{"compound": "alpha-germanium", "system": "carbon at an interstitial site, ground-state configuration along the migration path", "method": "DFT-HSE06", "remark": "the same calculation in r2SCAN missed its lab check", "P_min (q = 0), lowest principal value of the elastic dipole tensor Pij (P > 0 for expansion) [eV]": -4.0, "second-largest principal component of the elastic dipole tensor for charge state 0 (positive if the defect expands the lattice) [eV]": 6.6, "elastic dipole tensor, max. principal value (q = 0, > 0 for expansion) [eV]": 14.3}
{"compound": "w-aluminum nitride", "system": "pair made of silicon on the aluminum site and boron on the aluminum site, lowest-energy configuration for each charge state", "method": "DFT-r2SCAN", "remark": "not checked against measurements", "lowest principal value of the force dipole tensor at defect charge q = -1, Fermi level at the top of the valence band (positive when it dilates the crystal) [eV]": -13.1, "intermediate principal value of the elastic dipole tensor (positive = expansive) for charge state -1, Fermi level at the VBM [eV]": -10.0, "highest principal component of the elastic dipole tensor, P_max (charge state -1, Fermi level at the valence band maximum, positive for expansion of the host) [eV]": 5.7}
{"compound": "α-Al2O3", "space_group": "R-3c", "system": "C on O's site, in its lowest form at each charge", "method": "DFT-r2SCAN", "remark": "the supercell may bias an open shell's anisotropy; not checked against measurements", "lowest principal value of the force dipole tensor at defect charge q = -1, Fermi level at the top of the valence band (positive when it dilates the crystal) [eV]": 2.9, "intermediate principal value of the elastic dipole tensor (positive = expansive) for charge state -1, Fermi level at the VBM [eV]": 14.9, "highest principal component of the elastic dipole tensor, P_max (charge state -1, Fermi level at the valence band maximum, positive for expansion of the host) [eV]": 15.9}
{"compound": "rutile GeO2", "space_group": "P42/mnm", "system": "interstitial F, in the lowest form on its migration path", "method": "DFT-PBEsol", "remark": "a rival form or path lies close; not checked against measurements", "lowest principal value of the force dipole tensor at defect charge q = +1, Fermi level at the top of the valence band (positive when it dilates the crystal) [eV]": 10.4, "intermediate principal value of the elastic dipole tensor (positive = expansive) for charge state +1, Fermi level at the VBM [eV]": 14.4, "highest principal component of the elastic dipole tensor, P_max (charge state +1, Fermi level at the valence band maximum, positive for expansion of the host) [eV]": 23.2}
{"compound": "wurtzite ZnO", "space_group": "P63mc", "system": "interstitial Cu, in the lowest form on its migration path", "method": "DFT-HSE06", "remark": "a rival form or path lies close; not checked against measurements", "lowest principal value of the force dipole tensor at defect charge q = +1, Fermi level at the top of the valence band (positive when it dilates the crystal) [eV]": 12.8, "intermediate principal value of the elastic dipole tensor (positive = expansive) for charge state +1, Fermi level at the VBM [eV]": 13.6, "highest principal component of the elastic dipole tensor, P_max (charge state +1, Fermi level at the valence band maximum, positive for expansion of the host) [eV]": 17.5}
{"compound": "4H-silicon carbide", "system": "gallium at an interstitial site, ground-state configuration along the migration path", "method": "DFT-r2SCAN", "remark": "a rival form or path lies close; not checked against measurements", "lowest principal value of the force dipole tensor at defect charge q = +1, Fermi level at the top of the valence band (positive when it dilates the crystal) [eV]": 18.8, "intermediate principal value of the elastic dipole tensor (positive = expansive) for charge state +1, Fermi level at the VBM [eV]": 19.2, "highest principal component of the elastic dipole tensor, P_max (charge state +1, Fermi level at the valence band maximum, positive for expansion of the host) [eV]": 26.2}
{"compound": "rock-salt magnesium oxide", "system": "magnesium divacancy, lowest-energy configuration for each charge state", "method": "DD-r²SCAN", "remark": "the supercell may bias an open shell's anisotropy; not checked against measurements", "lowest principal value of the force dipole tensor at defect charge q = -2, Fermi level at the top of the valence band (positive when it dilates the crystal) [eV]": 3.4, "intermediate principal value of the elastic dipole tensor (positive = expansive) for charge state -2, Fermi level at the VBM [eV]": 8.6, "highest principal component of the elastic dipole tensor, P_max (charge state -2, Fermi level at the valence band maximum, positive for expansion of the host) [eV]": 11.2}
{"compound": "c-indium oxide", "system": "pair made of the oxygen self-interstitial and the oxygen self-interstitial, lowest-energy configuration for each charge state", "method": "DFT-HSE06", "remark": "not checked against measurements", "lowest principal value of the force dipole tensor at defect charge q = -2, Fermi level at the top of the valence band (positive when it dilates the crystal) [eV]": 17.2, "intermediate principal value of the elastic dipole tensor (positive = expansive) for charge state -2, Fermi level at the VBM [eV]": 20.2, "highest principal component of the elastic dipole tensor, P_max (charge state -2, Fermi level at the valence band maximum, positive for expansion of the host) [eV]": 21.6}